| Crystal | Symmetry | Method | Result | experimental value |
|---|---|---|---|---|
| NiRuGeSi | Pm, monoclinic | MACE-MPA-0 (machine-learned potential) | lowest optical phonon frequency at Γ (imaginary shown as negative) 101.1 cm^-1 | - |
| anatase TiO2 | I41/amd | GGA-PBEsol | lowest optical phonon frequency at Γ (imaginary shown as negative) 139.6 cm^-1; average ε∞ 6.716 | electronic permittivity = 6.25 (anatase, at 600 nm) |